Computed values

When a neutral Zn vacancy (site 5 of 5) in CdZn₅S₄Te₂ [P3m1] (36-atom cell, from the pure elements) is calculated with DFT-LDA (remark: doubtful: it includes the strain energy of another functional's geometry), the formation energy is 3.46 eV.
We ran HSE on a neutral As vacancy in La2AsSe [P4/mmm] (32-atom cell, from the pure elements) (remark: doubtful: it includes the strain energy of another functional's geometry) and found that its formation energy is 4.01 eV.
When a neutral Ca vacancy in CaCuSn [P31m] (27-atom cell, from the pure elements) is calculated with GGA-PBEsol, the formation energy is 2.55 eV.
We ran GGA-PBEsol on a neutral Ga vacancy in Sr₆RhGa₂ [P31m] (27-atom cell, from the pure elements) and found that its formation energy is 1.06 eV.
We ran DFT-LDA on a neutral Ti-on-Ge antisite defect in Ti₆Ge₂Si [P31m] (54-atom cell, from the pure elements) (remark: doubtful: it includes the strain energy of another functional's geometry) and found that its formation energy is 3.10 eV.
When a neutral I vacancy (site 2 of 2) in a sheet of ZrI₂ (36-atom cell, I-rich) is calculated with HSE (remark: doubtful: it includes the strain energy of another functional's geometry), the formation energy is 2.96 eV.
We ran PET-OMat-S (machine-learned potential) on a neutral Cu-on-La antisite (20-fold site) in La3Ir7Cu2 [C2/m] (36-atom cell, from the pure elements) and found that its formation energy is 4.62 eV.
When a neutral N vacancy in Hf₃ZrCN₃ [Pm3̄m] (32-atom cell, from the pure elements) is calculated with MACE-MPA-0 (machine-learned potential), the formation energy is 3.72 eV.
When a neutral In-on-Mg antisite defect in Mg₂InGa [P4/mmm] (32-atom cell, from the pure elements) is calculated with revTPSS (remark: doubtful: it includes the strain energy of another functional's geometry), the formation energy is 0.28 eV.
We ran MACE-MPA-0+D3(BJ) (machine-learned potential) on a neutral Li interstitial defect in RbAgPtF₆ [P312] (27-atom cell, from the pure elements) and found that its formation energy is -3.02 eV.
When a neutral O vacancy (next to 2 Ru) in 6H-Ba₃CaRu₂O₉ (30-atom cell, from the pure elements) is calculated with MACE-MPA-0 (machine-learned potential) (remark: not the ground state), the formation energy is 2.58 eV.
We ran PET-OMat-S (machine-learned potential) on a neutral N interstitial defect in Ta₅WMo₆ [Immm] (24-atom cell, from the pure elements) and found that its formation energy is -0.82 eV.
When a neutral In-on-Hf antisite defect in Hf₂Zr₂Co₂In₅ [P2/m] (33-atom cell, from the pure elements) is calculated with r²SCAN+rVV10, the formation energy is 1.47 eV.
We ran r²SCAN on a neutral Al vacancy (12-fold site) in Ca₂Ga₂Al₅ [P4/mmm] (36-atom cell, from the pure elements) and found that its formation energy is 0.29 eV.
We ran GGA-PBEsol on a neutral N vacancy (site 6 of 6) in Cr₃NbTi₂N₆ [P3m1] (48-atom cell, from the pure elements) and found that its formation energy is 2.15 eV.
We ran r²SCAN+SOC on a neutral As vacancy in CdSiAs₂ [P4̄m2] (32-atom cell, from the pure elements) (remark: doubtful: it includes the strain energy of another functional's geometry) and found that its formation energy is 1.23 eV.
When a neutral Rh vacancy (site 2 of 3) in La2Rh4GaSn3 [P-4m2] (30-atom cell, from the pure elements) is calculated with HSE (remark: doubtful: it includes the strain energy of another functional's geometry), the formation energy is 1.37 eV.
When a neutral Au interstitial in AuInBi [P3m1] (36-atom cell, from the pure elements) is calculated with HSE (remark: doubtful: it includes the strain energy of another functional's geometry), the formation energy is 0.73 eV.
When a neutral Te-on-Sb antisite defect in Na₂AcSbTe₄ [P2/m] (32-atom cell, from the pure elements) is calculated with PET-OMat-S (machine-learned potential), the formation energy is 1.04 eV.
We ran DFT-LDA on a neutral Hg vacancy (site 5 of 5) in Hg5ZnTe6 [P3m1] (48-atom cell, from the pure elements) (remark: doubtful: it includes the strain energy of another functional's geometry) and found that its formation energy is 1.84 eV.
When a neutral Al vacancy in Hf₂TaAlC₃ [R3m] (28-atom cell, from the pure elements) is calculated with GGA-PBEsol, the formation energy is 4.03 eV.
We ran MACE-MPA-0 (machine-learned potential) on a neutral Ag vacancy in Ag₃Zn₃In [P6₃/m] (28-atom cell, from the pure elements) and found that its formation energy is 0.37 eV.
We ran MS1 on a neutral Ag vacancy (14-fold site) in SrAg₈Ga₄ [C2/m] (26-atom cell, from the pure elements) (remark: doubtful: it includes the strain energy of another functional's geometry) and found that its formation energy is 0.63 eV.
When a neutral Se-on-Pt antisite defect (next to 3 Se and 3 Te) in PtSeTe [P3̄m1] (36-atom cell, from the pure elements) is calculated with r²SCAN+SOC (remark: doubtful: it includes the strain energy of another functional's geometry), the formation energy is 1.92 eV.